| compound | system | method | remark | result |
|---|---|---|---|---|
| organosilicate glass (SiCOH) with CH2 as a quarter of its bridges (modelled as Si32C16O48H32) | reaction Si-O + HCl → Si-Cl + H-O of one molecule with one Si-O bond, at one 1.63 Å bond picked for a low transition state, with the attacked Si bonded to 2 O and 2 C, and the leaving O to 2 Si at an angle of 134° to the bond | transition-state theory on r2SCAN+rVV10 | not checked against measurements; the glass is a bond-switching model; the attacked bond doesn't fully break; no tunnelling or back reaction | log10 of the prefactor in s⁻¹ (including the zero-point term, 25 °C) 10.9; log10 of the rate constant in s⁻¹ (once the molecule is beside the bond, 400 °C) 1.6; log10 of the rate per bond in s⁻¹ (in equilibrium with the gas at 1 bar, 400 °C) -1.7; log10 of the prefactor in s⁻¹ (including the zero-point term, 400 °C) 11.5; log10 of the rate constant in s⁻¹ (once the molecule is beside the bond, 900 °C) 6.0; log10 of the rate per bond in s⁻¹ (in equilibrium with the gas at 1 bar, 900 °C) 1.5 |
| a-MoO₃ with 4.1 OH/nm² (Mo native oxide model) | reaction Hf(NMe2)4 → Hf(NMe2)3* + NMe2* (Hf(NMe2)4 = tetrakis(dimethylamido)hafnium) at a full inhibitor layer of (dimethylamino)trimethylsilane (bound by SiMe3(NMe2) + H* → SiC3H9* + C2H7N; 2.7 per nm²), less one molecule per cell,, A = 1.46 nm² per cell | HSE06-D3(BJ)//r2SCAN+rVV10 | not checked against measurements; one patch of a glass that a learned potential made | reaction energy (from the separated reactants to the adsorbed products) -0.61 eV |
| a 5-atom Pd cluster on Cu(111) | lowest form found, unreacted with the surface | r2SCAN+rVV10 | this method missed its lab check | binding energy per atom against isolated adatoms (positive if bound) 0.44 eV; binding energy per atom against free atoms (positive if bound) 3.99 eV; energy to split into adsorbed clusters of 3 and 2 atoms 0.93 eV |
| α-cristobalite SiO2(101) with 4.9 single silanols per nm² | Si atom (in C4H12NSi; bonded to 2 H and N, and to O of the surface) of the adsorbed product of the step O-H* + SiH2(NEt2)2 → O-SiH2(NEt2)* + HNEt2, coverage 0.61 per nm² | HSE06 ΔSCF on r2SCAN+rVV10 geometries | not checked against measurements; the product may have lower forms | core-level Si 2p3/2 binding-energy shift (relative to Si bonded to 2 H and 2 N in gaseous SiH2(NEt2)2) 1.31 eV |